Calculated properties

tetragonal SrTiO₃, Cd-on-Ti substitution (CdTi), net spin 0 μB at charge 0 and 1 μB at charge -1 by r²SCAN (remark: one charge is never the lowest (negative U); depends on the cell's size; may include a distortion of the host itself; this method missed its lab check) -> ε(-/0) − E_v 0.24 eV, E_c − ε(-/0) 2.06 eV